DFT results

With r2SCAN, we obtain for LaAu (space group R-3m) a formation energy of -0.8 eV per atom.
With LDA, we obtain for Mo3Al4 (space group I4/mmm) (remark: doubtful: it includes the strain energy of another functional's geometry) a formation energy of -0.2 eV per atom.
With r2SCAN, we obtain for Pd2AuMg (space group P4_2/mmc) a formation energy of -0.5 eV per atom.
Calculations on Nb4Al3 (space group I4/mmm) with PET-OMAD-S (machine-learned potential) yield a formation energy of -0.1 eV per atom.
With LDA, we obtain for Y2CBrCl (space group Cm) (chemically ordered, Cm) (remark: doubtful: it includes the strain energy of another functional's geometry) a formation energy of -1.7 eV per atom.
Calculations on CaCuF6 (space group R-3) with GAM (remark: doubtful: it includes the strain energy of another functional's geometry) yield a formation energy of -2.0 eV per atom.
Calculations on Co6PtNi2 (space group P-3m1) with PET-OMat-S (machine-learned potential) yield a formation energy of 0.0 eV per atom.
With r²SCAN+rVV10, we obtain for Ti2WMoCo8 (space group P3m1) (remark: doubtful) a formation energy of -0.1 eV per atom.
Calculations on Cd3STe2 (space group Imm2) with HSE06 (remark: doubtful: it includes the strain energy of another functional's geometry) yield a formation energy of -0.6 eV per atom.
With HSE06, we obtain for Zr3GeP (space group Cm) (50% unlike-species pairs, Cm ordering) (remark: doubtful: it includes the strain energy of another functional's geometry) a formation energy of -1.0 eV per atom.
Calculations on VSn2S6 (space group R-3) with PET-OMAD-S (machine-learned potential) (remark: doubtful: it includes the strain energy of another functional's geometry) yield a formation energy of -0.5 eV per atom.
With r2SCAN, we obtain for CrTi2HfN4 (space group R3m) (remark: doubtful: it includes the strain energy of another functional's geometry) a formation energy of -1.7 eV per atom.
Calculations on ordered SrZr0.5Hf0.5O3 (space group C2/m) with SevenNet-0 (machine-learned potential) yield a formation energy of -3.4 eV per atom.
With SG4, we obtain for Sb3Se4 (space group P63/m) a formation energy of -0.1 eV per atom.
Calculations on Na2AuCoO4 (space group Pm) with PBEsol yield a formation energy of -1.0 eV per atom.
Calculations on Pd2Ni2GeTi (space group P4mm) with HSE06 (remark: doubtful: it includes the strain energy of another functional's geometry) yield a formation energy of -0.5 eV per atom.